Within HSE06, the H interstitial near the SiO2/4H-SiC(1-100) interface (5.6 Å into the amorphous SiO2 from interface 2, bonded to 1 O at charge +1, bonded to 1 O at charge -1) (remark: one site in one model; a metastable level; the H stays a proton, with its electrons on the stack's own atoms; this method missed its lab check) is found to have a +1/0 CTL referenced to the 4H-SiC VBM of 2.78 eV, an E_CBM − ε(+1/0) in 4H-SiC of 0.35 eV, a (+1/0) charge transition level above the VBM of amorphous SiO2 of 5.13 eV and a separation between the amorphous SiO2 conduction-band edge and the +1/0 trap level, E_C − E_t of 2.35 eV.
Within RPBE, an adsorbed palladium cluster of 3 atoms on clean TiC(100) (lowest form found, unreacted with the surface) (remark: the same calculation in r2SCAN+rVV10 missed its lab check; this method wrongly makes the bulk metal magnetic) is found to have an energy per atom relative to the bulk metal of 0.32 eV.
Ge dangling bond back-bonded to two Ge and one O near the HfO2/Ge(001) interface (0.4 Å into the Ge from interface 2, the lower (001) face of Ge against HfO2, total charge 0, reaction: Ge• + HF → Ge-F + H) was studied in r2SCAN+rVV10 (remark: one path at one site in one model; may include a change elsewhere in the stack; not checked against measurements), where its ΔE_rxn (separated reactants → separated products) equals 1.39 eV.
An O atom (bonded to 4 Zn; 3.78 Å from the defect) at interstitial H (charge -1; as a hydroxyl; nearest metals Zn at 2.5 Å, In at 2.5 Å, Zn at 2.6 Å, In at 2.7 Å and Zn at 2.7 Å) in amorphous oxide of In and Zn in the atomic ratio 1:3 was studied in HSE06 on r2SCAN geometries (remark: such values missed their lab check; a learned potential made the glass; it may ionize in a larger cell; metals trap two of the electrons, and in HSE06 such forms are almost never as stable as charge +1), where its ¹⁷O quadrupole coupling C_Q (eQV_zz/h) equals -1.92 MHz.
An H atom (neighbours Zn at 1.67 Å (which has 3 O), Zn at 1.68 Å (3 O); nearest O at 2.52 and 2.65 Å) at an O vacancy holding one H (charge 0; as H on metal; the missing O was bonded to 1 Ga and 3 Zn; nearest metals Zn at 1.7 Å, Zn at 2.0 Å, Ga at 2.2 Å, Zn at 2.7 Å and Zn at 3.0 Å) in amorphous oxide of Ga and Zn in the atomic ratio 1:1 was studied in HSE06 on r2SCAN geometries (remark: a learned potential made the glass; it may ionize in a larger cell; this form is never the stable one in HSE06), where its s contribution to the local spin moment in the PAW sphere equals 0.006 electrons.
Within r2SCAN on HSE06 geometries, O_i-Zr_Hf in monoclinic HfO2 (charge +1, spin 1/2, about C1 symmetry, nucleus: Hf with 8 O at 2.04 to 2.78 Å, 2.78 Å from the atom with the most spin) (remark: this charge is never the stable one) is found to have a Voronoi spin population of the atom of -0.002 electrons.
Within r2SCAN+rVV10//rev-vdW-DF2, H loss from SiH3N(CH3)2* to give SiH2N(CH3)2* and H* on the Si-terminated (112) facet of tetragonal-phase MoSi2 already carrying 8.1 Cl adatoms per nm² (1.24 nm² cell) (remark: the same calculation in rev-vdW-DF2 missed its lab check on clean surfaces' barriers; the layer has a lower arrangement that the search missed; the saddle has no imaginary mode on a rigid slab; the surface itself rearranges; may include a further rebuilding of the surface) is found to have an apparent activation barrier, referenced to the gas-phase reactant of 1.12 eV.
Within rev-vdW-DF2, the reaction Sc(N(CH3)2)3* → Sc(CH3NCH2)(N(CH3)2)2* + H* on Al/Sc-terminated Al3Sc(111) precovered with 3.4 CH3CH(CH2)CH3 per nm² (2.03 nm² cell) (remark: this method missed its lab check on clean surfaces' barriers) is found to have an E_TS − E_IS, with the adsorbed reactant as initial state of 1.51 eV and an apparent activation barrier, referenced to the gas-phase reactant of 0.70 eV.